compound & space group & functional & shear modulus of elasticity [GPa] & Young's modulus E [GPa] \\
\hline
Co2O3 & R-3c & r2SCAN & 169.8 & 424 \\
Cr4Tc2NiAl2B6 & Cmmm & PBEsol & 159 & 396 \\
BaZr₂O₅ & Cmmm & r2SCAN & 73 & 191 \\
Ti4Co3Pd9 & P-3m1 & r2SCAN & 83 & 218 \\
LaAl₂ & I4₁/amd & r2SCAN & 47 & 114 \\
Mn₃Ge₂Sb₈ & R3̄ & r2SCAN & 26 & 65 \\
HfZrCo₄Si₂ & P4/mmm & r2SCAN & 86 & 226 \\
β-V2O5 & P21/m & r2SCAN+U & 38 & 90 \\